Simulation summary

We ran rev-vdW-DF2 on CH3CH(CH)NC(CH3)NCH(CH2)CH3* + O* -> CH3CH(CH)NC(CH3)NCH(CH)CH3* + OH* on Co (0001) (remark: the barrier may be far too high, as the path may not begin at the reactant's lowest pose) and found that its ΔE_ZPE‡ for the forward reaction is -0.14 eV. When a near-interface Si-O bond (regular, non-defective) in SiO2 on polar-face 4H-SiC, structural model 3 (0.2 Å into the amorphous SiO2 from interface 1, the Si face, (0001), of 4H-SiC against SiO2, total charge 0, reaction: Si-O + HF → Si-F + H-O) is calculated with r²SCAN (remark: one path at one site in one model; only H's modes are counted, with one too many at the saddle; not checked against measurements), the change in forward barrier height due to zero-point energy, for hydrogen is 0.013 eV, the ZPE correction to Ea,fwd with D in place of H is 0.010 eV, the ΔZPE of the reverse barrier with hydrogen is 0.001 eV, the zero-point correction to the reverse barrier with deuterium is 0.000 eV, the ZPE(final state) − ZPE(initial state), H isotope is 0.013 eV and the reaction ZPE change, products minus reactants, with D is 0.009 eV. We ran r²SCAN on an intact Si–O bond close to the SiO2/polar-face GaN interface (1.4 Å into the amorphous SiO2 from interface 2, the N face, (000-1), of GaN against SiO2, total charge 0, reaction: Si-O + H2 → Si-H + H-O) (remark: one path at one site in one model; the bonds that change differ from those named; may include a change elsewhere in the stack; only H's modes are counted; not checked against measurements) and found that its change in forward barrier height due to zero-point energy, for hydrogen is 0.105 eV, its ZPE correction to Ea,fwd with D in place of H is 0.075 eV, its ΔZPE of the reverse barrier with hydrogen is -0.120 eV, its zero-point correction to the reverse barrier with deuterium is -0.085 eV, its ZPE(final state) − ZPE(initial state), H isotope is 0.226 eV and its reaction ZPE change, products minus reactants, with D is 0.160 eV. We ran r²SCAN on a regular Ga-O bond near the interface of Al2O3 on GaN(0001) (0.1 Å into the amorphous Al2O3 from interface 1, the Ga face, (0001), of GaN against Al2O3, total charge 0, reaction: among the atoms of Ga-O + HF, a step that breaks Ga-O, Al-F, O-H and Al-F and forms Ga-F, O-H, O-Al and O-Al) (remark: one path at one site in one model; a more direct path may be much lower; only H's modes are counted; not checked against measurements) and found that its change in forward barrier height due to zero-point energy, for hydrogen is -0.068 eV, its ZPE correction to Ea,fwd with D in place of H is -0.048 eV, its ΔZPE of the reverse barrier with hydrogen is -0.064 eV, its zero-point correction to the reverse barrier with deuterium is -0.045 eV, its ZPE(final state) − ZPE(initial state), H isotope is -0.003 eV and its reaction ZPE change, products minus reactants, with D is -0.002 eV. When Si DB with Si_2O backbonding near the HfSiO4/Si(001) interface (0.6 Å into the Si from interface 2, the lower (001) face of Si against HfSiO4, total charge 0, reaction: Si-H + HF → Si-F + H2) is calculated with r²SCAN (remark: one path at one site in one model; an end point may not be fully relaxed; more than one step, with one saddle converged; HSE06 and r2SCAN have different tops; only H's modes are counted; not checked against measurements), the change in forward barrier height due to zero-point energy, for hydrogen is -0.107 eV, the ZPE correction to Ea,fwd with D in place of H is -0.076 eV, the ΔZPE of the reverse barrier with hydrogen is 0.026 eV, the zero-point correction to the reverse barrier with deuterium is 0.018 eV, the ZPE(final state) − ZPE(initial state), H isotope is -0.133 eV and the reaction ZPE change, products minus reactants, with D is -0.094 eV. When oxygen vacancy near the Al2O3/Al0.25Ga0.75N(0001) interface (4.7 Å into the amorphous Al2O3 from interface 2, the N face, (000-1), of Al0.25Ga0.75N against Al2O3, total charge +1, reaction: H in the O vacancy → the vacancy + H on a nearby anion) is calculated with r²SCAN (remark: one path at one site in one model; only H's modes are counted; not checked against measurements), the change in forward barrier height due to zero-point energy, for hydrogen is -0.025 eV, the ZPE correction to Ea,fwd with D in place of H is -0.018 eV, the ΔZPE of the reverse barrier with hydrogen is -0.151 eV, the zero-point correction to the reverse barrier with deuterium is -0.107 eV, the ZPE(final state) − ZPE(initial state), H isotope is 0.126 eV and the reaction ZPE change, products minus reactants, with D is 0.089 eV. We ran r²SCAN on a Ge dangling bond (backed by two Si and one Ge) near the interface of SiO2 on relaxed Si0.5Ge0.5(001) (0.5 Å into the Si0.5Ge0.5 from interface 2, total charge 0, reaction: Ge-H + HCl → Ge-Cl + H2) (remark: one path at one site in one model; the start differs between HSE06 and r2SCAN; only H's modes are counted; not checked against measurements) and found that its change in forward barrier height due to zero-point energy, for hydrogen is -0.057 eV, its ZPE correction to Ea,fwd with D in place of H is -0.040 eV, its ΔZPE of the reverse barrier with hydrogen is -0.047 eV, its zero-point correction to the reverse barrier with deuterium is -0.033 eV, its ZPE(final state) − ZPE(initial state), H isotope is -0.010 eV and its reaction ZPE change, products minus reactants, with D is -0.007 eV. We ran r²SCAN on near-interface O vacancy in SiO2/Si(001) (0.0 Å into the Si from interface 1, total charge 0, reaction: Si-Si + NH3 → Si-NH2 + H-Si) (remark: one path at one site in one model; the bonds that change differ from those named; may include a change elsewhere in the stack; more than one step, with one saddle converged; only H's modes are counted, with one too many at the saddle; not checked against measurements) and found that its change in forward barrier height due to zero-point energy, for hydrogen is -0.158 eV, its ZPE correction to Ea,fwd with D in place of H is -0.112 eV, its ΔZPE of the reverse barrier with hydrogen is -0.027 eV, its zero-point correction to the reverse barrier with deuterium is -0.019 eV, its ZPE(final state) − ZPE(initial state), H isotope is -0.131 eV and its reaction ZPE change, products minus reactants, with D is -0.092 eV. We ran r²SCAN on a regular Ge-O bond near the interface of HfO2 on Ge(001) (0.0 Å into the Ge from interface 1, the upper (001) face of Ge against HfO2, total charge 0, reaction: Ge-O + H2 → Ge-H + H-O) (remark: one path at one site in one model; the bonds that change differ from those named; an end point may not be fully relaxed; only H's modes are counted; not checked against measurements) and found that its change in forward barrier height due to zero-point energy, for hydrogen is -0.047 eV, its ZPE correction to Ea,fwd with D in place of H is -0.033 eV, its ΔZPE of the reverse barrier with hydrogen is -0.148 eV, its zero-point correction to the reverse barrier with deuterium is -0.105 eV, its ZPE(final state) − ZPE(initial state), H isotope is 0.102 eV and its reaction ZPE change, products minus reactants, with D is 0.072 eV. We ran r2SCAN+rVV10 on an O vacancy near the interface of amorphous HfO2 on monolayer MoS2 (1.6 Å into the amorphous HfO2 from interface 2, total charge +1, reaction: H in the O vacancy → the vacancy + H on a nearby anion) (remark: one path at one site in one model; the vacancy has moved by the end; may include a change elsewhere in the stack; only H's modes are counted; not checked against measurements) and found that its change in forward barrier height due to zero-point energy, for hydrogen is -0.081 eV, its ZPE correction to Ea,fwd with D in place of H is -0.058 eV, its ΔZPE of the reverse barrier with hydrogen is -0.196 eV, its zero-point correction to the reverse barrier with deuterium is -0.139 eV, its ZPE(final state) − ZPE(initial state), H isotope is 0.115 eV and its reaction ZPE change, products minus reactants, with D is 0.081 eV. We ran r²SCAN on a regular Si-Si bond near the interface of Si4O5N2 on Si(001) (1.0 Å into the Si from interface 1, total charge 0, reaction: Si-Si + H2S → Si-SH + H-Si) (remark: one path at one site in one model; only H's modes are counted; not checked against measurements) and found that its change in forward barrier height due to zero-point energy, for hydrogen is -0.093 eV, its ZPE correction to Ea,fwd with D in place of H is -0.066 eV, its ΔZPE of the reverse barrier with hydrogen is -0.067 eV, its zero-point correction to the reverse barrier with deuterium is -0.047 eV, its ZPE(final state) − ZPE(initial state), H isotope is -0.027 eV and its reaction ZPE change, products minus reactants, with D is -0.019 eV. When a threefold-coordinated Ge with a dangling bond, bonded to two Ge and one Si, near the interface of SiO2 on strain-relaxed Si0.25Ge0.75(001) (0.5 Å into the Si0.25Ge0.75 from interface 2, total charge 0, reaction: Ge-H → bare Ge + H in a nearby bond) is calculated with r²SCAN (remark: one path at one site in one model; more than one step, with one saddle converged; only H's modes are counted; the same calculation in HSE06 missed its lab check), the change in forward barrier height due to zero-point energy, for hydrogen is -0.062 eV, the ZPE correction to Ea,fwd with D in place of H is -0.044 eV, the ΔZPE of the reverse barrier with hydrogen is -0.050 eV, the zero-point correction to the reverse barrier with deuterium is -0.035 eV, the ZPE(final state) − ZPE(initial state), H isotope is -0.012 eV and the reaction ZPE change, products minus reactants, with D is -0.009 eV.